DFT results

According to ωB97M-V/SMD//B3LYP-D4, the second intermediate in the aqueous cleavage of the B-N bond of B(NH2)2-NHB(NH2)2 (a cluster model of boron nitride) by acid hydrolysis with H3O⁺ (3 further explicit waters, etchant at 1 mol/L, associative path; at this point: adduct) has a B-N Wiberg bond order (bond to the leaving group) of 0.81, an intrinsic atomic orbital charge on the central B of 0.79 e, an intrinsic atomic orbital charge on the leaving N of -0.84 e and a B-O Wiberg bond order (new bond) of 0.85. According to DFT-PBEsol, 6-atom Mn nucleus on a Ti(0001) substrate (most stable cluster geometry obtained, surface reaction not included) (remark: the same calculation in r2SCAN+rVV10 missed its lab check; includes a change of the slab's own moment; a larger cell may hold a lower, longer shape; the program warned about an electronic state; the slab's magnetism may be an artefact; its magnetic state differs between methods) has an energy to detach one atom as an isolated adatom of 0.36 eV. At the rev-vdW-DF2 level, the reaction NiCp(NO)* → Ni(cyclo[CCHCHCHCH])(NO)* + H* on Al-terminated Ni2Al3(10-11) (remark: this method missed its lab check; it probably has a faster way to split; only an estimate, as no saddle converged; further bonds break past the saddle) shows an activation barrier from the adsorbed reactant of 0.44 eV and an energy of the transition state relative to the gas-phase reactant of -2.81 eV. According to HSE06 on r2SCAN geometries, an O atom (bonded to 3 In and 1 Zn at 2.02 to 2.38 Å) in amorphous In-Ga-Zn oxide (In:Ga:Zn = 3:2:1) (defect-free, quenched sample 7) (remark: such values missed their lab check; a learned potential made the glass) has a quadrupole coupling C_Q of ¹⁷O of 3.96 MHz. According to PBEsol on r2SCAN geometries, an added Ir atom in a-Ga$_2$O$_3$ (charge state +1, E$_F$ at midgap, averaged over the lowest-energy site of each cell) (remark: not checked against measurements; a learned potential made the glass) has a solution energy (against bulk Ir) of 1.64 eV and a solution energy (against a free Ir atom) of -6.74 eV. At the ωB97M-V/SMD//B3LYP-D4 with 12 explicit outer waters level, [Ce(C$_{10}$H$_{12}$N$_2$O$_8$)(OH)]²⁻(aq) (roughly pentagonal bipyramidal, doublet, ligand bound by 2 amine N and 4 carboxyl O; ligand, in any protonation state: ethylenediaminetetraacetate) shows a total intrinsic atomic orbital charge on the outer waters of -0.83 e. At the ωB97M-V/SMD//B3LYP-D4 with no outer waters level, the binding of C$_4$H$_5$NO$_4$²⁻ to [Ce(H$_2$O)$_8$]³⁺ in water to give [Ce(C$_4$H$_5$NO$_4$)(H$_2$O)$_6$]⁺ and 2 H$_2$O (ligand, in any protonation state: L-aspartate) (remark: this method missed its lab check; the method's mean absolute error on like measurements is 9.3 log units) shows a log10 of the binding constant at 25 °C of 17.1 and a standard Gibbs energy of reaction at 25 °C of -97.6 kJ/mol. At the DFT-r2SCAN level, Ge migration by the vacancy mechanism in NbC (Fm-3m) (on C's site, paired with a vacancy of C) (remark: this method missed its lab check) shows an activation energy of diffusion at a fixed vacancy concentration of 3.29 eV. At the DFT-r2SCAN level, ruthenium substituting for nickel at the Σ5 (310)[001] symmetric tilt grain boundary in fluorite NiSi$_2$ (most open Ni substitutional site, solute coverage 1/0.92 nm⁻²) (remark: not checked against measurements) shows a segregation energy from a substitutional site in bulk NiSi2 (negative if bound) of 0.22 eV. At the ωB97X-D3(BJ) level, the transition structure for formation of RhHCl₂ and SiHCl₃ via gas-phase ligand exchange of RhCl₃ with SiH₂Cl₂ (on the S = 1 surface) shows a magnitude of the imaginary frequency of 81 cm-1, a Rh-Si distance (additional bond between the two reactants) of 2.63 Å, a Rh-Si Mayer bond order (additional bond between the two reactants) of 0.38, a total Hirshfeld charge on the first reactant's atoms of -0.08 e and a net spin population on the first reactant's atoms of 2.02. According to LC-ωPBE-D3(BJ)/SMD//B3LYP-D4, the aqueous oxidation of the Ge-H bond of GeH(SiH$_3$)$_2$-H (a SiGe cluster model) by H$_2$O$_2$ with HCl (+3 explicit H2O, [preassociated etchant] = 1 M, one-step oxidation) (remark: this method missed its lab check) has a Gibbs energy of the reactant complex relative to the separated reactants (25 °C) of 25.7 kJ/mol, a Gibbs energy of the transition state relative to the separated reactants (Ge-O forms, H-O forms, Ge-H breaks and O-O breaks, 25 °C) of 149.6 kJ/mol and a Gibbs energy of the product complex relative to the separated reactants (25 °C) of -365.8 kJ/mol. At the r2SCAN+rVV10//rev-vdW-DF2 level, Cu(dmap)2 adsorbed on Al-terminated θ-CuAl2(001) precovered with 2.7 CH3CH(CH2)CH3 per nm² (1.83 nm² cell, dmap: 1-dimethylamino-2-propoxide) (remark: the same calculation in rev-vdW-DF2 missed its lab check on clean surfaces; the surface itself rearranges; the layer rearranges into a higher form than its reference, and a lower one may exist; the search may have missed a lower arrangement of the layer) shows an adsorption energy (negative if bound) of -4.70 eV. At the PBEsol on rescaled r2SCAN geometries level, I migration by the interstitial mechanism in TiSi (Pnma) (at rest I takes a site of Si and pushes that atom out) (remark: not checked against measurements; the lowest interstitial has a host atom off its site, which may take a high barrier to reach; in the undisturbed crystal it would dissolve less, bind to vacancies much more strongly and perhaps move faster; the small cell strains the interstitial, raising its energy; the small cell strains the saddle, raising its energy) shows a migration barrier for diffusion in three dimensions (without zero-point energy) of 2.55 eV and a migration barrier for diffusion in three dimensions (with zero-point energy from r2SCAN) of 2.55 eV. At the r2SCAN ΔSCF on HSE06 geometries level, an O atom (bonded to 2 Si at 1.60 to 1.75 Å with an angle of 160°; 3.3 Å from the defect's centre; 0.1 Å into the Si from the Si/SiO2 interface at the channel's upper face) at interstitial H (charge -1; 0.9 Å into the Si from the Si/SiO2 interface at the channel's upper face) in a stack of film of HfO$_2$ on SiO$_2$-covered Si(001) (remark: atoms' shifts narrowly missed their lab check; one small model of the interface; includes this model's interface dipole) shows a core-level O 1s binding-energy shift (relative to the mean line inside the amorphous SiO2 on the channel's upper face without the defect) of -2.38 eV. At the DFT-HSE06 level, Mo$_{\mathrm{Ti}}$ in rutile TiO$_2$ (No. 136) (charge 0, spin 1, about C2h symmetry, nucleus: Ti with 6 O at 1.93 to 1.98 Å, 3.58 Å from the atom with the most spin, mean of 2 alike) shows a net spin on the atom (in its Voronoi cell) of 0.024 electrons, a net s spin on the atom (in its PAW sphere) of 0.001 electrons, a net p spin on the atom (in its PAW sphere) of 0.001 electrons and a net d spin on the atom (in its PAW sphere) of 0.024 electrons. At the DFT-HSE06 level, Mn on Ga's site next to a vacancy of Ga in wurtzite GaN (P63mc) (charge -3, spin 2, about Cs symmetry, nucleus: Ga with 4 N at 1.85 to 1.99 Å, 3.11 Å from the atom with the most spin, mean of 2 alike) (remark: may be spin-contaminated) shows a quadrupole coupling eQVzz/h of ⁶⁹Ga of -32.9 MHz, a field-gradient asymmetry η of 0.27, a net spin on the atom (in its Voronoi cell) of 0.008 electrons, a net s spin on the atom (in its PAW sphere) of 0.002 electrons, a net p spin on the atom (in its PAW sphere) of 0.003 electrons and a net d spin on the atom (in its PAW sphere) of 0.002 electrons. At the PBEsol on HSE06 geometries level, Ba on Hf's site next to Ti on Hf's site in monoclinic HfO2 (P21/c) (charge -3, spin 1/2, about C1 symmetry, nucleus: Ti with 6 O at 1.83 to 2.24 Å, part of the defect and with the most spin) (remark: transition-metal guests' couplings missed their lab check; much of the isotropic part may be the PAW potential's error; the orbital term is left out, and may be large) shows an isotropic ⁴⁷Ti hyperfine coupling a of 37.0 MHz. At the LDA on r2SCAN+rVV10 geometries level, Ta substituting for Hf paired with N substituting for O at the 180° DW on (100) in polar o-HfO$_2$ (Pca21) (opposite tetragonal pattern on the two sides of the wall, polar layers matched, in the 0 charge state, at (0, 0, 0) plus (0.25, -0.25, 0.25) of the non-polar parent cell, 3-fold O position, 51 Å² wall area per defect, oxygen crosses the cation plane during wall motion) (remark: not checked against measurements) shows a barrier for the same area of wall without the defect of 0.124 eV. According to r2SCAN ΔSCF on r2SCAN+rVV10 geometries, a C atom (in C5H5; bonded to H and 2 C, and to 2 Cu of the surface) of reacted MgCp2 (split into C5H5Mg (on Cu) and C5H5 (on Cu)) on clean Cu(100) (at a coverage of 0.99/nm²) (remark: its lab check passed, but had no case like this; other products may be lower) has a core-level C 1s binding energy (from the Fermi level, calibrated to one measured line) of 284.29 eV. According to RPBE + harmonic transition-state theory on rescaled r2SCAN geometries and vibrations, migration of the F interstitial in hexagonal Ti$_2$AlN (No. 194) (along the fastest axis, which lies in the (001) plane, F$_2$ pressure of 1 bar, dilute-solution approximation, ignoring compound phases) (remark: not checked against measurements; one saddle of the network is mostly a move of host atoms, with an assumed prefactor; beyond the dilute limit, so only a formal value) has a log10 of the permeability in atoms/(m s) (100 °C) of 31.0, a log10 of the permeability in atoms/(m s) (400 °C) of 25.3 and a log10 of the permeability in atoms/(m s) (800 °C) of 22.7. At the DFT-r2SCAN level, fluorine interstitial (F_i) in amorphous Ga-Zn oxide with Ga:Zn = 1:1 (site where it relaxes to a fluoride ion in the -1 charge state, d(F–Zn) = 2.01, 2.03, 2.43 Å, E$_F$ = E$_C$, μ_F = ½E(F$_2$)) (remark: a learned potential made the glass; not checked against measurements; one site in one model; includes a lasting rearrangement of the glass) shows a formation energy (charge -1) of -4.16 eV. At the rev-vdW-DF2 level, the band of the antisymmetric C-H stretch of CH3 bonded to Si (4 modes per cell) at the reacting site after the step O-H* + SiMe3(OEt) → O-SiMe2(OEt)* + CH4 on α-cristobalite SiO2(101) with 4.9 single silanols per nm² (1.6 nm² cell) (remark: the product may have lower forms) shows a mean length of the stretching bonds of 1.102 Å. At the LAK with a full core hole on r2SCAN geometries level, an O atom (neighbours Ga at 1.85 Å (which has 5 O), In at 2.09 Å (5 O), In at 2.21 Å (6 O)) in amorphous In-Ga-Zn-O (In:Ga:Zn = 3:1:1) (non-defective cell, melt-quench realization 7, spectrum broadened by 1 eV, photon energies calibrated using the experimental ZnO peak) (remark: not checked against measurements; a learned potential made the glass) shows a peak cross-section of the O K-edge absorption (1st of 3 peaks) of 0.75 Mb, a peak cross-section of the O K-edge absorption (2nd of 3 peaks) of 0.84 Mb and a peak cross-section of the O K-edge absorption (3rd of 3 peaks) of 0.43 Mb. At the HSE06 on r2SCAN geometries level, an In atom (bonded to 4 O at 2.02 to 2.15 Å) in amorphous In-Ga-Zn oxide (In:Ga:Zn = 5:1:6) (defect-free, quenched sample 7) (remark: such values missed their lab check, which had only other elements; a learned potential made the glass) shows a quadrupole coupling C_Q of ¹¹⁵In of 288 MHz.